Calculated properties

Formula  Symmetry  Case  Method  Relative energy taking the Pmm2 atomic ordering with 44% unlike-species pairs as zero [meV atom⁻¹]
Cr2TaMoC4  Pmm2  Pmm2 order with 67% unlike pairs  RPA@r²SCAN  -21.13
AlGaNAs  Pmm2  Pmm2 order with 67% unlike pairs  PET-OMAD-S (machine-learned potential)  -2.701